Calculations on Ti$_2$AlCu in P4/mmm (with the lattice vectors of Ti$_2$AlAg) with hybrid DFT (HSE06) yield a theoretical E$_{gap}$ of 0.00 eV.
With DD-RSH-CAM, we obtain for Na$_2$PbI$_4$ in Cmmm ((001) in-plane biaxial strain of -2.4%) a theoretical E$_{gap}$ of 4.16 eV.
Calculations on MoNi$_6$In in P4/mmm with hybrid DFT (HSE06) yield a theoretical E$_{gap}$ of 0.00 eV.
With GW (G0W0 from PBEsol), we obtain for YGaN$_2$ in P$\bar{4}$m2 a theoretical E$_{gap}$ of 1.24 eV.
Calculations on K2NaNbO8 in I-42m with hybrid DFT (HSE06) yield a theoretical E$_{gap}$ of 4.62 eV.
With hybrid DFT (HSE06), we obtain for Sc$_3$Ir$_2$Sn$_3$ in P$\bar{6}$2m a theoretical E$_{gap}$ of 0.00 eV.
With DFT-PBEsol, we obtain for Sn2Ge2STe3 in R3m (+3% biaxial strain in the (0001) plane) a theoretical E$_{gap}$ of 0.16 eV.
Calculations on CdZn3SeTe3 in R3m (at 8 GPa) with Hartree-Fock+SOC yield a theoretical E$_{gap}$ of 7.83 eV.